1. uncovered TiN(100) compared with amorphous Al2O3 having an OH density of 7.2 nm⁻², initial uptake of bis(cyclopentadienyl)dihydridomolybdenum after the inhibitor acetic acid (100 Pa; a full layer wherever it stays), precursor supplied at 10 Pa: transition-state theory on r2SCAN+rVV10 (no better than guessing on published processes) (remark: this method missed its lab check on sticking probabilities; first steps on ideal surfaces, not a film's selectivity; one patch of a glass that a learned potential made; the limits are for a further step that takes 1 s or no time; the slab has a lower form; this approach missed its lab check on selectivity; uptake on Al2O3 is rough; uptake on TiN(100) is rough) lower limit of log10 of the uptake rate on TiN(100) over that on Al2O3 (250 °C) -0.6, lower limit of log10 of the uptake rate on TiN(100) over that on Al2O3 (350 °C) -1.9, upper limit of log10 of the uptake rate on TiN(100) over that on Al2O3 (250 °C) 1.2, upper limit of log10 of the uptake rate on TiN(100) over that on Al2O3 (350 °C) 1.8